Simulation summary

PET-MAD-S 1.6 (machine-learned potential) gives Ta substituting for Ti in Ti6Ir7Al16 in Fm-3m (1 in 6) a substitution energy E<sub>sub</sub> of 0.3 eV.
GGA-PBEsol predicts that Zn substituting for Au (site 1 of 3) in Y4Au3Al in Pmm2 (1 in 12) has a substitution energy E<sub>sub</sub> of 1.1 eV.
PET-OMat-S (machine-learned potential) gives a Bi-on-Sn substitution (Bi<sub>Sn</sub>) in Mg<sub>4</sub>HfSnO<sub>8</sub> in F-43m (1/4 substitution) a substitution energy E<sub>sub</sub> of 2.3 eV.
MACE-MPA-0 (machine-learned potential) gives a vanadium-on-Ta substitution in TaNb<sub>2</sub>Rh<sub>3</sub> in P4/mmm (1/4 substitution) a substitution energy E<sub>sub</sub> of 0.3 eV.
LDA gives an Ir-on-Si substitution (Ir<sub>Si</sub>) in Ta<sub>2</sub>Si in I4/mcm (1/8 substitution) (remark: doubtful: it includes the strain energy of another functional's geometry) a substitution energy E<sub>sub</sub> of 0.5 eV.
r²SCAN gives a Cl-on-O substitution (Cl<sub>O</sub>) (site 3 of 3) in CuInO<sub>3</sub> in R3m (1/21 substitution) a substitution energy E<sub>sub</sub> of 1.6 eV.
r2SCAN+rVV10 gives Mo substituting for Al (6-fold site) in δ-Al3Ni2 in P-3m1 (1 in 18) (remark: doubtful) a substitution energy E<sub>sub</sub> of 2.9 eV.
r²SCAN gives a Pd-on-Ir substitution (Pd<sub>Ir</sub>) (site 4 of 4) in VIr<sub>8</sub>Ni<sub>2</sub> in P-1 (1/24 substitution) a substitution energy E<sub>sub</sub> of 0.5 eV.
GGA-PBEsol gives a Zn-on-Al substitution (Zn<sub>Al</sub>) (site 3 of 4) in ordered AlP<sub>0.25</sub>As<sub>0.75</sub> in Pmn2<sub>1</sub> (1/16 substitution) a substitution energy E<sub>sub</sub> of 1.4 eV.
r²SCAN gives a La-on-Eu substitution (La<sub>Eu</sub>) in EuAg<sub>5</sub> in P6/mmm (1/6 substitution) a substitution energy E<sub>sub</sub> of 0.2 eV.
SG4 gives a Hf-on-Ta substitution (Hf<sub>Ta</sub>) in γ′-TaCo<sub>3</sub> (1/8 substitution) a substitution energy E<sub>sub</sub> of 0.1 eV.
MACE-MPA-0 (machine-learned potential) predicts that a Zn-on-Sn substitution (Zn<sub>Sn</sub>) (site 1 of 2) in AuAg<sub>12</sub>Sn<sub>3</sub> in Amm2 (1/6 substitution) has a substitution energy E<sub>sub</sub> of 0.0 eV.